Simulation summary

crystal & symmetry & theory & formation energy per atom [eV per atom] \\
\hline
La2Rh2Zn15 & C2/m & r2SCAN & -0.37 \\